crystal & symmetry & functional & mixing energy relative to SrLiTeF and SrAgTeF in the P4/nmm structure [meV/atom] \\
\hline
AgLiSr₂Te₂F₂ & P4̄m2, no. 115 & PET-MAD-S 1.6 (machine-learned potential) & 1.937 \\
Ag₃LiSr₄Te₄F₄ & I4̄2m, no. 121 & HSE06 & -3.972 \\